Simulation summary

HISS predicts that C2 Si2 Ta1 V3 [P3m1] has an electronic DOS in a window of about ±0.2 eV centered on the Fermi energy of 0.198 states/eV per atom.

GGA-PBEsol gives CsCl-type VRu (biaxial ε∥ = -2%, (111) plane) an electronic DOS in a window of about ±0.2 eV centered on the Fermi energy of 1.534 states/eV per atom, a Fermi-surface average of vF of 3.140 10⁵ m/s, a strain-induced change in total energy of 14.27 meV/atom and an average in-plane stress (tensile positive) of -9.129 GPa.

LDA predicts that A15 Ti3Pt (ε_biax = +2% in the (111) plane, all other strains zero) has an electronic DOS in a window of about ±0.2 eV centered on the Fermi energy of 1.247 states/eV per atom, a strain-induced change in total energy of 13.92 meV/atom and an average in-plane stress (tensile positive) of 7.335 GPa.

SCAN gives C3 Ge1 Pb3 Sn1 [Amm2] an electronic DOS in a window of about ±0.2 eV centered on the Fermi energy of 0.161 states/eV per atom.

r²SCAN predicts that C54 TiSi2 [Fddd] has an electronic DOS in a window of about ±0.2 eV centered on the Fermi energy of 0.345 states/eV per atom, a Drude ħω_p (rms average over x, y and z) of 5.337 eV and a direction-averaged resistivity scaling figure of merit (ρ0λ) of 12.01 10⁻¹⁶ Ω m². Measurements on it find a plasma energy of 4.2 eV (optical).

LDA gives Ga1 In1 Sb2 [R3m] an electronic DOS in a window of about ±0.2 eV centered on the Fermi energy of 0.042 states/eV per atom.

HSE03+SOC predicts that Au2 Ba2 Ge4 Sb1 Sn1 [Amm2] has an electronic DOS in a window of about ±0.2 eV centered on the Fermi energy of 0.274 states/eV per atom.

LDA gives Mo1 Pt6 Zn1 [P4/mmm] an electronic DOS in a window of about ±0.2 eV centered on the Fermi energy of 0.683 states/eV per atom.

GGA-PBEsol predicts that Cs3AgTe [P63/m] (-1.5% uniaxial strain along [0001]) (remark: doubtful) has an electronic DOS in a window of about ±0.2 eV centered on the Fermi energy of 0.372 states/eV per atom.

r²SCAN gives Ru5IrNi3 [P31m] (remark: doubtful: two programs disagree under PBEsol) an electronic DOS in a window of about ±0.2 eV centered on the Fermi energy of 1.353 states/eV per atom.

LDA predicts that Br6 Mo1 Na2 [R-3] (-1.5% [11-20] uniaxial strain) has an electronic DOS in a window of about ±0.2 eV centered on the Fermi energy of 0.616 states/eV per atom, a spin polarisation in the vicinity of the Fermi level of 100 % and a maximum site-projected spin moment of 1.665 μ_B.

r2SCAN+rVV10 predicts that Nb2 Rh3 W1 [P4/mmm] has an electronic DOS in a window of about ±0.2 eV centered on the Fermi energy of 0.737 states/eV per atom.

HSE gives P1 Pd1 Ru1 [P4/nmm] an electronic DOS in a window of about ±0.2 eV centered on the Fermi energy of 0.473 states/eV per atom.

GGA-PBEsol gives Ba2 C1 In1 Sr1 [P4/mmm] an electronic DOS in a window of about ±0.2 eV centered on the Fermi energy of 1.573 states/eV per atom, a Drude ħω_p (rms average over x, y and z) of 4.100 eV, a ħω_p,ab of 4.389 eV, a bare c-axis plasma frequency ωp,c of 3.450 eV, a direction-averaged resistivity scaling figure of merit (ρ0λ) of 12.06 10⁻¹⁶ Ω m² and a ρ0λ within the basal plane of 11.67 10⁻¹⁶ Ω m².

r²SCAN predicts that Ag3 Ga1 [Pm-3m] (ε_biax = +1.6% in the (111) plane, all other strains zero) has an electronic DOS in a window of about ±0.2 eV centered on the Fermi energy of 0.309 states/eV per atom, a Fermi-surface average of vF of 11.74 10⁵ m/s, a strain-induced change in total energy of 5.748 meV/atom and an average in-plane stress (tensile positive) of 3.124 GPa.

PBEsol+SOC gives F6 Tl2 V1 [Fm-3m] (+1.6% [111] uniaxial strain) (remark: doubtful: the average over energy may be far from the value at the Fermi level itself, and can even change the other way) an electronic DOS in a window of about ±0.2 eV centered on the Fermi energy of 0.866 states/eV per atom.

HSE predicts that Ti5TaAu2 [P-4m2] has an electronic DOS in a window of about ±0.2 eV centered on the Fermi energy of 0.479 states/eV per atom.

GGA-PBEsol gives Hf3 N2 S2 Zr1 [P3m1] (at the lattice parameters of Hf3ZrC2S2) an electronic DOS in a window of about ±0.2 eV centered on the Fermi energy of 0.407 states/eV per atom.

r2SCAN+D3(BJ)+SOC predicts that W2AuPd3 [Pmm2] has an electronic DOS in a window of about ±0.2 eV centered on the Fermi energy of 0.501 states/eV per atom.

GGA-PBEsol gives Ge3 P4 [P-43m] (at the lattice parameters of Si3P4) an electronic DOS in a window of about ±0.2 eV centered on the Fermi energy of 0.129 states/eV per atom.

GGA-PBEsol predicts that HgO [R3m] (on the lattice of CdO) has an electronic DOS in a window of about ±0.2 eV centered on the Fermi energy of 0.108 states/eV per atom.

HSE gives S2 Te4 Ti3 [P3m1] (remark: doubtful: the average over energy may be far from the value at the Fermi level itself, and can even change the other way) an electronic DOS in a window of about ±0.2 eV centered on the Fermi energy of 0.242 states/eV per atom.

LDA predicts that Cu1 Ni1 Si2 Zr1 [I-4m2] has an electronic DOS in a window of about ±0.2 eV centered on the Fermi energy of 0.269 states/eV per atom.

GGA-PBEsol gives Al1 Mn1 Ni1 Pt1 [F-43m] an electronic DOS in a window of about ±0.2 eV centered on the Fermi energy of 0.598 states/eV per atom, a Fermi-surface average of vF of 4.926 10⁵ m/s, a spin polarisation in the vicinity of the Fermi level of -29.78 % and a maximum site-projected spin moment of 3.539 μ_B.